DFT results

orthorhombic Br4CsRe (Pbca)
functional: r2SCAN+rVV10
magnetization M: 0.00 μB per atom

monoclinic CK3O7PSn (P2_1/m)
functional: r2SCAN meta-GGA
3p orbital population per K atom (occupied states): 6.0
occupied K 3p band center relative to the valence band maximum: -12.80 eV
5s orbital population per Sn atom (occupied states): 1.6
occupied Sn 5s band center relative to the valence band maximum: -3.80 eV
5p orbital population per Sn atom (occupied states): 1.2
occupied Sn 5p band center relative to the valence band maximum: -3.11 eV

triclinic CrO8P2SrZn (P-1)
functional: HSE06 hybrid DFT
calculated smallest direct gap: 3.69 eV

tetragonal As4Cr5 (I4/m)
functional: r2SCAN meta-GGA
chromium 3d density of states at the Fermi energy per eV per chromium atom: 0.50
arsenic 4s density of states at the Fermi energy per eV per arsenic atom: 0.018
arsenic 4p density of states at the Fermi energy per eV per arsenic atom: 0.22